We ran HSE06 hybrid DFT on substitutional P on the C site (P_C) in WC-type MoC (1 of 18 replaced) and found that its density of states within about 0.4 eV of the Fermi energy is 0.166 states/eV per atom. When Sc2CoSi2 (C2/m) is calculated with DFT (PBEsol), the density of states within about 0.4 eV of the Fermi energy is 0.690 states/eV per atom. We ran vdW-DF-C09 on a neutral Se monovacancy (V_Se) (site 2 of 2) in Y6Ge2Se3S (P-1) (36 atoms per supercell) and found that its density of states within about 0.4 eV of the Fermi energy is 0.326 states/eV per atom. When substitutional Ga on the B site (Ga_B) (next to 5 B and 1 C) in rhombohedral B13C2 (1 of 52 replaced) is calculated with DFT (PBEsol), the density of states within about 0.4 eV of the Fermi energy is 0.180 states/eV per atom. We ran AM05 on AlAg2Pd3 (C2/m) and found that its density of states within about 0.4 eV of the Fermi energy is 0.266 states/eV per atom. When Sc4P3Te (P63/mmc) is calculated with DFT-LDA, the density of states within about 0.4 eV of the Fermi energy is 0.271 states/eV per atom. We ran r2SCAN meta-GGA on a neutral Ge monovacancy (V_Ge) in Sr5Ge2Si (I4/mcm) (32 atoms per supercell) and found that its density of states within about 0.4 eV of the Fermi energy is 0.342 states/eV per atom. We ran DFT-LDA on W substituting for Ti in Ti2V3Fe (R-3m) (1 in 8) and found that its density of states within about 0.4 eV of the Fermi energy is 0.888 states/eV per atom.